Formula & Symmetry & Case & Functional & Remark & Result & experiment \\
\hline
siderite (FeCO3) & - & - & PBE & not the ground state & largest spin moment on one atom 3.568 μB & ordered moment 5 μB (calcite type, for Fe, neutron diffraction) \\
Ga2 Ge1 Sn1 Ti2 & P4mm & -3.6% (001) biaxial strain & revPBE & - & density of states within about 0.2 eV of the Fermi level 0.511 states/eV per atom & - \\
Ge2 Sc2 Te5 & P-3m1 & - & rVV10 & doubtful: it includes the strain energy of another functional's geometry & formation energy -0.65 eV/atom & - \\
Mo1 Nb1 S1 Se3 & P3m1 & +1% (0001) biaxial strain & rev-vdW-DF2 & - & volume 20.8 Å³/atom & - \\
Ga1 S2 Se1 Ti2 & C2 & [010] axis strained uniaxially by -1.2% & PBEsol & - & lattice constant a 7.509 Å; lattice constant b 5.861 Å; lattice constant c 4.658 Å; density 5.289 g/cm³; mean distance to the nearest neighbour 2.470 Å; shortest distance from Ga to its first shell of neighbours 2.466 Å & - \\
Ru1 Te1 Ti1 & F-43m & +4.5% (111) biaxial strain & PBEsol & - & hole mass (harmonic mean over directions) 0.706 m_e; energy relative to the unstrained cell 49.47 meV/atom; mean in-plane stress, positive in tension 8.843 GPa & - \\
Al2 C1 S1 & R3m & [11-20] axis strained uniaxially by +2% & PET-OMAD-S (machine-learned potential) & without LO-TO splitting & highest zone-center phonon frequency 725 cm-1 & - \\
YGaAlN3 & P3m1 & - & r2SCAN & without LO-TO splitting & highest zone-center phonon frequency 682 cm-1 & - \\
Ga1 Li1 O2 & P4/mmm & - & revPBE & doubtful: it includes the strain energy of another functional's geometry & energy relative to the R-3m structure 195.8 meV/atom & - \\
ordered Ge0.5Si0.5S2 & I-4 & [110] axis strained uniaxially by +1.2% & PBE & - & lattice constant c 8.837 Å; density 2.584 g/cm³; mean distance to the nearest neighbour 2.167 Å; shortest distance from S to its first shell of neighbours 2.148 Å; longest distance from S to its first shell of neighbours 2.261 Å; mean transverse strain -0.261 % & - \\
Ga1 In1 Sc2 Se6 & R3 & - & LDA & - & calculated smallest direct gap 0.899 eV & - \\
Al1 Ga2 In1 O6 & Cm & - & MACE-MPA-0+D3(BJ) (machine-learned potential) & - & lowest optical phonon at the zone centre (negative if imaginary) 103.9 cm⁻¹ & - \\
C1 N1 Ti1 W1 & R3m & - & LDA & - & density of states within about 0.2 eV of the Fermi level 0.337 states/eV per atom; mean Fermi velocity 6.281 10⁵ m/s & - \\
Al1 Cu1 Rh1 & Pmmm & - & r2SCAN & - & density of states within about 0.2 eV of the Fermi level 0.363 states/eV per atom; mean Fermi velocity 7.384 10⁵ m/s & - \\
Ta1 W1 & P3m1 & - & PBE & - & density of states within about 0.2 eV of the Fermi level 0.889 states/eV per atom & - \\
Ag3AsO4 & P-43n & on the lattice of Ag3PO4 & PBE & doubtful & density of states within about 0.4 eV of the Fermi level 0.084 states/eV per atom & - \\
Ba2Ru2N3F3 & Fmm2 & +0.8% uniaxial strain along [100] & PBE & - & density of states within about 0.2 eV of the Fermi level 0.186 states/eV per atom; energy relative to the unstrained cell 0.211 meV/atom; uniaxial stress, positive in tension 0.417 GPa & - \\
cubic Si3N4 & - & - & HSE06@PBE & - & calculated smallest direct gap 4.793 eV & band gap 4.8 eV (c (cubic)) \\
C7 Mo2 Si5 & R3m & - & GFN1-xTB (tight binding) & - & density of states within about 0.4 eV of the Fermi level 0.402 states/eV per atom & - \\
Ba1 Fe2 O6 Sn1 & P4/mmm & - & PET-OMat-S (machine-learned potential) & - & volume 12.3 Å³/atom & - \\
ordered Al0.5In0.5N & P4/nmm & - & PBEsol & doubtful: it includes the strain energy of another functional's geometry & formation energy -0.42 eV/atom & - \\
Cu1 La1 O1 Te1 & P4/nmm & - & PBEsol & - & volume 19.6 Å³/atom & - \\
Ag2 In1 Sn1 & P3m1 & - & PBEsol & - & volume 21.0 Å³/atom & - \\
O3 Ru1 Sr1 & I4/mcm & [110] axis strained uniaxially by +3% & PBE & - & mean transverse strain -0.731 % & - \\